Computed values

formula & space group & system & functional & result \\
\hline
delafossite CuInO2 & R-3m & Au substituting for In, 1 in 7 & PBEsol+SOC & total spin moment per cell 1.94 Bohr magnetons; maximum local spin moment 0.669 Bohr magnetons; largest single-atom μ$_{orb}$ (magnitude) 0.278 Bohr magnetons \\
2H-tantalum diselenide & - & Hf substitutional on Ta (Hf$_{Ta}$), on 1 of 8 sublattice sites & HSE06+D3(BJ) & substitution energy -1.07 eV \\